Simulation summary

According to PET-OMAD-S (machine-learned potential), $\mathrm{Au_{Zn}}$ in Cu$_{2}$GeTe$_{4}$Zn (#82) (sublattice concentration 1/5) has a ΔE$_{sub}$ of 0.90 eV.
According to DFT-r2SCAN, $\mathrm{Sr_{Rb}}$ in CsO$_{6}$RbSb$_{2}$ (#225) (sublattice concentration 1/4) has a ΔE$_{sub}$ of -5.24 eV.
According to DFT (LDA), $\mathrm{Sn_{In}}$ in AlGa$_{2}$InO$_{6}$ (#146) (sublattice concentration 1/4) has a ΔE$_{sub}$ of 1.52 eV.
At the DFT-PBEsol level, $\mathrm{Bi_{Pb}}$ in rock-salt PbSe (#225) (sublattice concentration 1/16) (remark: doubtful: it includes the strain energy of another functional's geometry) shows a ΔE$_{sub}$ of 0.73 eV.